| formula | space group | theory | result |
|---|---|---|---|
| K<sub>2</sub>LiSbO<sub>4</sub> | I-4 | r2SCAN | average electron effective mass 0.55 m_0 |
| intermetallic BaAuIn<sub>2</sub>Sn | Imm2 | r2SCAN | wavelength of the dip in reflectivity 520 nm; reflectance at the local minimum of the reflection spectrum 53 % |
| intermetallic SrAuIn<sub>3</sub> | I4mm | r2SCAN | worst-axis resistivity scaling figure of merit ρ<sub>0</sub> × λ 16.3 ×10⁻¹⁶ Ω m² |
| lanthanum magnesium gold silicide (La<sub>3</sub>Mg<sub>2</sub>Au<sub>2</sub>Si<sub>4</sub>) | Immm | r2SCAN | worst-axis resistivity scaling figure of merit ρ<sub>0</sub> × λ 51.7 ×10⁻¹⁶ Ω m² |